Simulation summary

barium niobium tin oxide (Ba2NbSnO6) (No. 225), at p = 6 GPa by r2SCAN → DOS within ~0.2 eV of EF 0.798 states/eV per atom
zinc hafnium tin oxide (Zn2HfSnO6) (No. 146), shear strain of +4.5% between the [0001] and [11-20] directions by PBE → hole conductivity effective mass (directional harmonic mean) 2.068 m_0, energy relative to the unstrained structure 5.337 meV per atom, shear stress 3.186 GPa
tetragonal lanthanum oxide fluoride, -3.6% strain applied along the [110] axis by PBEsol → frequency of the lowest Γ-point optical mode (negative values denote imaginary frequencies) 121.4 cm-1, ε∞ (isotropic average) 3.664, orientationally averaged refractive index in the long-wavelength limit 1.914
WMoS4, sheet, -1% biaxial strain in its plane by PBEsol → EA 4.04 eV